Formula & Case & Functional & Remark & ⁷¹Ga quadrupolar coupling constant C_Q [MHz] \\
\hline
amorphous InGaZnO4 of low density (5.24 g/cm³) & Ga atom (bonded to 4 O at 1.80 to 1.90 Å) (the higher in coupling of 2 such), defect-free, quenched sample 5 & r2SCAN with semicore states & such values missed their lab check; a learned potential made the glass; the sign means little, as η is near 1 & 13.5 \\